Calculated properties

1. bixbyite In₂O₃(111), hydroxylated, bridging OH at 3.4 per nm², etch step *In + *OH + HCl(g) + H2O(g) → *In-Cl + H2O(g) + H2O(g) (HCl turning OH into H2O, with H2O as the proton's relay), 1.78 nm² supercell: rev-vdW-DF2//r2SCAN+rVV10 (remark: not checked against measurements; includes a rearrangement after desorption) energy required to desorb both gaseous products 1.31 eV